Crystal & Space group & Functional & Result \\
\hline
SrMg3Au & P21/m, #11 & DFT-r2SCAN & plasma frequency 4.31 eV; rms Fermi velocity 5.86 ×10⁵ m/s; resistivity times mean free path 17.1 ×10⁻¹⁶ Ω m²; lowest plasma frequency 3.81 eV; highest plasma frequency 5.08 eV; resistivity times mean free path along best axis 13.2 ×10⁻¹⁶ Ω m² \\
TbNi(SO4)(OH)3 & Pnma & r2SCAN+U & quadrupole coupling size (S) 1.72 MHz; highest NQR line (S) 0.878 MHz \\